| compound | symmetry | system | theory | remark | result |
|---|---|---|---|---|---|
| zinc-blende ZnS | F-43m | Cr on Zn's site, net spin 3 μB at charge +1 and 4 μB at charge 0 | HSE06 + one-dimensional multiphonon theory | such values missed their lab check badly, and real capture can be far faster | σ$_{p}$(T = 300 K) for direct multiphonon capture of a hole at a defect of charge 0 5.6e-16 cm²; σ$_{p}$(T = 150 K) for direct multiphonon capture of a hole at a defect of charge 0 1.9e-16 cm²; σ$_{p}$(T = 450 K) for direct multiphonon capture of a hole at a defect of charge 0 1e-15 cm²; hole capture coefficient C$_{p}$ at 300 K by direct multiphonon capture, initial charge state 0 6.4e-09 cm³/s; E$_{a}$(σ$_{p}$) near 300 K, q = 0 before capture 0.04 eV |
| m-HfO$_{2}$ | - | vacancy-nitrogen pair (v$_{\mathrm{O}}$–N$_{\mathrm{O}}$), on O bonded to 4 Hf at 2.20 Å on average and O bonded to 3 Hf at 2.08 Å on average, magnetization 0 μB per cell at charge +1 and 1 μB per cell at charge 0 | r²SCAN + one-dimensional multiphonon theory with HSE06 coupling | the host also self-traps holes; other routes probably dominate; such values missed their lab check badly, and real capture can be far faster | σ$_{p}$(T = 300 K) for direct multiphonon capture of a hole at a defect of charge 0 1.3e-24 cm² |
| InGaZnO4 | P2/m | Ga on Zn's site next to a vacancy of Zn, with its cations ordered, net spin 1 μB at charge 0 and 0 μB at charge -1 | HSE06 + one-dimensional multiphonon theory | one charge is never the lowest (negative U); the carrier changes its orbital on the way; such values missed their lab check badly, and real capture can be far faster | direct non-radiative multiphonon capture cross-section for electrons at 300 K, defect initially in charge state 0 7.5e-18 cm²; direct non-radiative multiphonon capture cross-section for electrons at 150 K, defect initially in charge state 0 1.2e-18 cm²; direct non-radiative multiphonon capture cross-section for electrons at 450 K, defect initially in charge state 0 2.8e-17 cm²; direct multiphonon rate coefficient for electron capture at T = 300 K into the defect with initial charge q = 0 1.7e-10 cm³/s; E$_{σ}$ for electron capture near 300 K, initial charge state q = 0 0.09 eV |
| HfZrO4 | Pc | Y on Zr's site next to a vacancy of O, on the O site with 1 Hf + 2 Zr neighbours at a mean 2.11 Å, net spin 0 μB at charge -1 and 1 μB at charge -2, in a metastable form at charge -1 | r²SCAN + one-dimensional multiphonon theory with HSE06 coupling | one charge is never the lowest (negative U); the pair isn't bound at some charges; from an extrapolated curve; such values missed their lab check badly, and real capture can be far faster | direct non-radiative multiphonon capture cross-section for electrons at 300 K, defect initially in charge state -1 4.9e-20 cm² |
| beta-Ga$_{2}$O$_{3}$ | C2/m | antimony-on-gallium substitution, 6-fold O-coordinated Ga site, mean distance 2.00 Å, total magnetic moment 1 μB for q = +1 and 0 μB for q = 0 | r²SCAN + one-dimensional multiphonon theory with HSE06 coupling | one charge is never the lowest (negative U); from an extrapolated curve; near or past the s-wave limit, so it only shows fast capture; such values missed their lab check badly, and real capture can be far faster | direct non-radiative multiphonon capture cross-section for electrons at 300 K, defect initially in charge state +1 4.7e-13 cm² |
| Si | - | technetium on a lattice site, total spin moment of 1 μB in the 0 charge state and 0 μB in the -1 charge state | HSE06 + one-dimensional multiphonon theory | from an extrapolated curve; other routes probably dominate; such values missed their lab check badly, and real capture can be far faster | σ$_{p}$(T = 300 K) for direct multiphonon capture of a hole at a defect of charge -1 3e-24 cm²; σ$_{p}$(T = 150 K) for direct multiphonon capture of a hole at a defect of charge -1 1.1e-24 cm²; σ$_{p}$(T = 450 K) for direct multiphonon capture of a hole at a defect of charge -1 9.7e-24 cm²; hole capture coefficient C$_{p}$ at 300 K by direct multiphonon capture, initial charge state -1 4.7e-17 cm³/s; E$_{a}$(σ$_{p}$) near 300 K, q = -1 before capture 0.06 eV |
| rutile SnO$_{2}$ | - | cobalt-on-tin substitution, net magnetization 1 μB (q = 0), 2 μB (q = -1), metastable geometry for q = -1 | HISS + one-dimensional multiphonon theory with HSE06 coupling | a lower electronic state was found; other routes probably dominate; such values missed their lab check badly, and real capture can be far faster | σ$_{p}$(T = 300 K) for direct multiphonon capture of a hole at a defect of charge -1 2.3e-19 cm² |
| anatase (TiO$_{2}$) | - | zinc-on-titanium substitution, total spin moment of 1 μB in the +1 charge state and 0 μB in the 0 charge state | HSE06 + one-dimensional multiphonon theory | the same atoms are lower as another defect; the host also self-traps holes; from an extrapolated curve; such values missed their lab check badly, and real capture can be far faster | σ$_{p}$(T = 300 K) for direct multiphonon capture of a hole at a defect of charge 0 4.8e-15 cm²; σ$_{p}$(T = 150 K) for direct multiphonon capture of a hole at a defect of charge 0 6.1e-15 cm²; σ$_{p}$(T = 450 K) for direct multiphonon capture of a hole at a defect of charge 0 4.2e-15 cm²; hole capture coefficient C$_{p}$ at 300 K by direct multiphonon capture, initial charge state 0 4.6e-08 cm³/s; E$_{a}$(σ$_{p}$) near 300 K, q = 0 before capture -0.01 eV |
| 4H-SiC | - | vacancy-fluorine pair (v$_{\mathrm{C}}$–F$_{\mathrm{C}}$), hk configuration on the C sublattice, M = 1 μB (q = +2) and 0 μB (q = +1), metastable geometry in the +2 charge state | DD-r²SCAN + one-dimensional multiphonon theory with HSE06 coupling | it has rearranged away from the named sites; from an extrapolated curve; such values missed their lab check badly, and real capture can be far faster | σ$_{p}$(T = 300 K) for direct multiphonon capture of a hole at a defect of charge +1 2.2e-17 cm² |
| GaN | - | hydrogen-aluminum pair (H$_{\mathrm{i}}$–Al$_{\mathrm{Ga}}$), total spin moment of 1 μB in the 0 charge state and 0 μB in the -1 charge state | HISS + one-dimensional multiphonon theory with HSE06 coupling | one charge is never the lowest (negative U); the pair isn't bound at some charges; such values missed their lab check badly, and real capture can be far faster | direct non-radiative multiphonon capture cross-section for electrons at 300 K, defect initially in charge state 0 1.8e-14 cm² |
| cubic Y$_{2}$O$_{3}$ | Ia$\bar{3}$ | copper-on-yttrium substitution, Y site surrounded by 6 O atoms averaging 2.28 Å away, m$_{tot}$(q = +1) = 1 μB, m$_{tot}$(q = 0) = 2 μB, q = +1 not in its ground-state configuration | HSE06 + one-dimensional multiphonon theory | may be a broken-symmetry spin state; the host also self-traps holes; such values missed their lab check badly, and real capture can be far faster | σ$_{p}$(T = 300 K) for direct multiphonon capture of a hole at a defect of charge 0 1.5e-15 cm²; σ$_{p}$(T = 150 K) for direct multiphonon capture of a hole at a defect of charge 0 1.7e-15 cm²; σ$_{p}$(T = 450 K) for direct multiphonon capture of a hole at a defect of charge 0 1.4e-15 cm²; hole capture coefficient C$_{p}$ at 300 K by direct multiphonon capture, initial charge state 0 1e-08 cm³/s; E$_{a}$(σ$_{p}$) near 300 K, q = 0 before capture 0.00 eV |
| alpha-quartz SiO$_{2}$ | P3$_{2}$21 | sodium-germanium pair (Na$_{\mathrm{i}}$–Ge$_{\mathrm{Si}}$), net magnetization 0 μB (q = +1), 1 μB (q = 0), metastable geometry for q = +1 | r²SCAN + one-dimensional multiphonon theory with HSE06 coupling | one charge is never the lowest (negative U); one vibration describes it poorly; such values missed their lab check badly, and real capture can be far faster | σ$_{p}$(T = 300 K) for direct multiphonon capture of a hole at a defect of charge 0 4.3e-22 cm² |